Calculated properties

Within HSE06 + spin-orbit coupling, mobile holes (h⁺) in Zr2InC MAX phase in P63/mmc is found to have a highest power factor normalised by the relaxation time at 600 K of 0.69 ×10¹⁰ W/(m K² s). Within DFT (r2SCAN), cubic YSGG in Ia-3d (temp. 300 K) is found to have a frequency at 50% cumulative lattice thermal conductivity for 100 nm grains of 71 1/cm and a frequency at 90% cumulative lattice thermal conductivity for 100 nm grains of 200 1/cm. Within DFT (r2SCAN), tetragonal Sc5Fe2Cu in I4/mcm is found to have a Curie temp. of 418 K, a molecular-field ordering temperature of 802 K, a paramagnetic Curie–Weiss temperature of 802 K and a magnon energy bandwidth of 319 meV. N_Sn in half-Heusler zirconium nickel tin was studied in hybrid DFT (HSE06) (remark: further charges may be stable), where its charge-state transition level (+/0) referenced to the VBM equals 0.18 eV and its charge-state transition level (+/0) under the CBM equals 0.40 eV. monoclinic In2Te2Se in Cc was studied in r2SCAN+rVV10, where its one-dimensional rms displacement of In atoms at 298 K equals 0.135 Å, its one-dimensional rms displacement of Te atoms at 298 K equals 0.128 Å and its one-dimensional rms displacement of Se atoms at 298 K equals 0.157 Å. Within r2SCAN + spin-orbit coupling, electrons as charge carriers in trigonal Na3InCl6 in P-31c is found to have a Seebeck coefficient α for a doping density of 1e+21/cm³ at 900 K of -60 μV K⁻¹. monoclinic samarium calcium oxyborate in Cm was studied in DFT (r2SCAN), where its e⁻ polaron eff. mass equals 1.5 mₑ. trigonal SrTiIrO6 in P312 was studied in r2SCAN + spin-orbit coupling, where its magnetocrystalline anisotropy constant equals 5.95 MJ/m³ and its magnetic anisotropy energy (MAE) equals 4.6 meV per magnetic atom. Within DFT (r2SCAN), iridium-193 Mössbauer spectra of orthorhombic Hf2IrPt in Cmcm is found to have an Ir quadrupole splitting of -2.37 mm/s, a V_zz at the Ir nucleus of -13.9 ×10²¹ V/m² and an electric field gradient asymmetry η at the iridium nucleus of 0.81. Mobile holes (h⁺) in pyrite iron(II) disulfide was studied in HSE06 + spin-orbit coupling, where its Seebeck coefficient α for a doping density of 1e+18/cm³ at 900 K equals 944 μV K⁻¹, its Seebeck coefficient α for a doping density of 1e+19/cm³ at 900 K equals 746 μV K⁻¹, its Seebeck coefficient α for a doping density of 1e+20/cm³ at 900 K equals 548 μV K⁻¹ and its Seebeck coefficient α for a doping density of 1e+21/cm³ at 900 K equals 350 μV K⁻¹. Within r2SCAN + spin-orbit coupling, Ni2IrCu in P4/mmm is found to have an orbital contribution to the Ni magnetic moment with spins oriented along the c axis of 0.035 μ_B, an orbital contribution to the Ir magnetic moment with spins oriented along the c axis of 0.082 μ_B, a m_orb(Ni) for M ∥ a of 0.020 μ_B and a m_orb(Ir) for M ∥ a of 0.054 μ_B. SrCaLa2Ir in P4/mmm was studied in DFT (r2SCAN), where its V_zz at the Ir nucleus equals -37.2 ×10²¹ V/m², its electric field gradient asymmetry η at the iridium nucleus equals 0.00, its modulus of the iridium nuclear quadrupole coupling e²Qq/h equals 733 MHz and its maximum iridium nuclear quadrupole resonance (NQR) frequency equals 367 MHz. monoclinic Na3Mn2SbO6 in C2/m was studied in r2SCAN + spin-orbit coupling, where its orbital moment per Mn atom for M ∥ [0.31 0 1] equals 0.002 μ_B and its orbital moment per Mn atom for M ∥ [1 0 0.03] equals 0.002 μ_B. Within DFT (r2SCAN), hexagonal PtZn2In in P63/mmc is found to have a V_zz at the Pt nucleus of -12.5 ×10²¹ V/m² and an electric field gradient asymmetry η at the platinum nucleus of 0.00. Within r2SCAN + spin-orbit coupling, Cr2C in Pbcn is found to have a magnetocrystalline anisotropy constant of 0.089 MJ/m³ and a magnetic anisotropy energy (MAE) of 0.0088 meV per magnetic atom. orthorhombic lanthanum ferrite in Imma was studied in r2SCAN + spin-orbit coupling, where its orbital contribution to the Fe magnetic moment with spins oriented along the c axis equals 0.018 μ_B and its Fe orbital moment for magnetization along the b axis equals 0.017 μ_B. orthorhombic MnSn2S4 in Imma was studied in r2SCAN + spin-orbit coupling, where its orbital contribution to the Mn magnetic moment with spins oriented along the c axis equals 0.005 μ_B and its Mn orbital moment for magnetization along the b axis equals 0.006 μ_B. Within DFT (r2SCAN), orthorhombic Rb2BiMoO4(PO4) in Ibca (temp. 300 K) is found to have a percentage share of four-phonon interactions in the scattering of heat-conducting phonons of 16 and a percentage contribution of tunneling to thermal conductivity of 42. Within r2SCAN + spin-orbit coupling, monoclinic gadolinium calcium oxyborate in Cm is found to have a magnetocrystalline anisotropy constant of 0.062 MJ/m³ and a magnetic anisotropy energy (MAE) of 0.087 meV per magnetic atom. Sr3Ir2Ga2 in Pbcm was studied in DFT (r2SCAN), where its V_zz at the Ir nucleus equals -25.6 ×10²¹ V/m², its electric field gradient asymmetry η at the iridium nucleus equals 0.87, its modulus of the iridium nuclear quadrupole coupling e²Qq/h equals 505 MHz and its maximum iridium nuclear quadrupole resonance (NQR) frequency equals 283 MHz. Within DFT (r2SCAN), SrAg3Mn4O12 in Im-3 is found to have a paramagnetic Curie–Weiss temperature of 166 K. Fe5Pt4 in I4/mmm was studied in r2SCAN + spin-orbit coupling, where its magnetocrystalline anisotropy constant equals -0.80 MJ/m³ and its magnetic anisotropy energy (MAE) equals -0.12 meV per magnetic atom. BiGaS3 in Ama2 was studied in HSE06 + spin-orbit coupling, where its intrinsic carrier conc. (T = 900 K) equals 8.1e+14 cm^-3. Within r2SCAN with HSE06 band edges, Eu_Ca in trigonal Sr2CaO3 in P-3m1 (under the most favorable growth conditions for the defect) is found to have a formation energy in the 0 charge state with the Fermi level at the valence band maximum of 0.08 eV.